First-principles data

SnZnTi2 (P4/mmm), neutral Va_Zn center, 32-atom cell, from the pure elements by DFT (PBEsol) -> formation energy E_f 1.91 eV
Nb3Mn8Si (P3m1), neutral Nb vacancy (next to 12 Mn and 4 Nb), 36-atom cell, from the pure elements by r2SCAN meta-GGA (remark: doubtful) -> formation energy E_f 3.66 eV
PtLaMgGe2 (I-4m2), neutral Va_Ge center, 25-atom cell, from the pure elements by vdW-DF3-opt2 (remark: doubtful: it includes the strain energy of another functional's geometry) -> formation energy E_f 1.28 eV
InVTiC (P63mc), neutral Va_In center, 32-atom cell, from the pure elements by r2SCAN+D3(BJ)-ATM (remark: doubtful: the cells may be in different spin or electronic states, so their differences needn't come from the stated change) -> formation energy E_f 2.16 eV
Cd6SSe3Te2 (Pm), neutral Se-on-Te antisite (site 1 of 2), 24-atom cell, from the pure elements by WC (remark: doubtful: it includes the strain energy of another functional's geometry) -> formation energy E_f -0.39 eV
GaPt9Hf2 (P4/mmm), neutral Va_Hf center, 24-atom cell, from the pure elements by DFT (PBEsol) -> formation energy E_f 5.64 eV
TiCdTeO6 (P312), neutral Cu_i center, 27-atom cell, from the pure elements by SevenNet-l3i5 (machine-learned potential) -> formation energy E_f 1.10 eV
InFe2Nb (Fm-3m), neutral In_Nb center, 32-atom cell, from the pure elements by r2SCAN meta-GGA (remark: doubtful: it includes the strain energy of another functional's geometry) -> formation energy E_f 2.17 eV
GaMn4CuSe8 (I-4m2), neutral Va_Mn center, 28-atom cell, from the pure elements by HSE06 hybrid DFT (remark: doubtful: it includes the strain energy of another functional's geometry) -> formation energy E_f 2.94 eV
Ba2P7Br (P21/m), neutral P vacancy (site 5 of 5), 40-atom cell, from the pure elements by vdW-DF2 (remark: doubtful: it includes the strain energy of another functional's geometry) -> formation energy E_f 1.28 eV
Os2LaB2 (Fddd), neutral Va_B center, 30-atom cell, from the pure elements by HSE06 hybrid DFT (remark: doubtful: it includes the strain energy of another functional's geometry) -> formation energy E_f 3.69 eV
Mn4VTi3 (P4/mmm), neutral vanadium-on-Ti antisite (site 1 of 2), 32-atom cell, from the pure elements by r2SCAN meta-GGA -> formation energy E_f -0.28 eV
Al3PtTi2 (Cmmm), neutral Va_Pt center, 36-atom cell, from the pure elements by r2SCAN+SOC -> formation energy E_f 3.89 eV
Ni3Co3Fe4 (Pm), neutral Va_Ni center (next to 4 Co, 6 Fe and 2 Ni), 40-atom cell, from the pure elements by SevenNet-l3i5 (machine-learned potential) -> formation energy E_f 1.04 eV
MoWV2S8 (P3m1), neutral vanadium interstitial, 36-atom cell, from the pure elements by r2SCAN meta-GGA (remark: doubtful: it includes the strain energy of another functional's geometry) -> formation energy E_f -0.96 eV
TlMnVBr6 (P312), neutral H interstitial, 27-atom cell, from the pure elements by r2SCAN+rVV10 (remark: doubtful: it includes the strain energy of another functional's geometry) -> formation energy E_f 0.23 eV